Simulation summary

formula	space group	system	functional	remark	result
Co2PtNiCu4	P3m1	(11-20) surface, 6.4 Å film	r²SCAN+rVV10	doubtful: it includes the strain energy of another functional's geometry	surface energy γ 2.25 J m⁻²
HfSnS$_{2}$Se$_{2}$	P3m1, no. 156	point defect Sb$_{\mathrm{Sn}}$ (next to 6 Se), 1/8 substitution	r²SCAN+D3(BJ)	doubtful: the moment doesn't fit the electron count, so bands are partly filled on this k-mesh	M$_{tot}$ per cell 0.588 μB; largest atomic spin magnetic moment 0.086 μB
GaAl$_{2}$B$_{2}$N$_{5}$	Imm2, no. 44	point defect Zn$_{\mathrm{Ga}}$, 1/5 substitution	r²SCAN+D3(BJ)-ATM	-	M$_{tot}$ per cell 1 μB; largest atomic spin magnetic moment 0.251 μB
MgRu2Al3	P4/mmm	(101) surface, 11.7 Å film	DFT-HSE06	-	calculated band-gap energy 0.00 eV